DFT results

crystal	system	functional	remark	result
Ru(0001) slab with an ordered (2×2) overlayer of O adatoms in threefold hcp positions (¼ monolayer)	Cl atom (bonded to Ti) of intact adsorbed TiCl4, coverage 0.99 per nm²	r²SCAN+rVV10	partly dissociated, with a bond stretched by over 18%; at best metastable, as a reacted form is lower; a bond of the surface opens	d(Cl–Ti) 2.22 angstrom; vertical distance above the highest heavy atom of the adsorbate-free surface 3.6 angstrom
amorphous InGaZnO4 with 6.9 OH per nm²	Cl atom (bonded to Ti, and to In of the surface) of intact adsorbed TiCl4, coverage 0.86 per nm²	r²SCAN+rVV10	one small patch, and a learned potential made the glass; the surface is metastable, as it has a lower form; a bond of the surface opens	d(Cl–Ti) 2.49 angstrom; bond length between adsorbate Cl and surface In 2.52 angstrom; vertical distance above the highest heavy atom of the adsorbate-free surface 1.0 angstrom
surface-hydroxylated m-HfO₂(1̄11) (2.3 OH_t and 2.3 OH_br per nm²)	Cl atom (in Cl3Ti; bonded to Ti, and to Hf of the surface; one of 2 alike) of the adsorbed product of the step O-H* + TiCl4 → O-TiCl3* + HCl, coverage 0.76 per nm²	r²SCAN+rVV10	the product may have lower forms	d(Cl–Ti) 2.33 angstrom; bond length between adsorbate Cl and surface Hf 2.68 angstrom; vertical distance above the highest heavy atom of the adsorbate-free surface 0.8 angstrom
bare NiSi(010), in the setting Pnma, whose b is the shortest axis	Cl atom (bonded to Ti, and to Si of the surface; one of 2 alike) of intact adsorbed TiCl4, coverage 0.89 per nm²	r²SCAN+rVV10	the thin slab distorts; the surface is metastable, as it has a lower form; may be in another magnetic state; at best metastable, as a reacted form is lower	d(Cl–Ti) 2.54 angstrom; bond length between adsorbate Cl and surface Si 2.19 angstrom; vertical distance above the highest heavy atom of the adsorbate-free surface 2.1 angstrom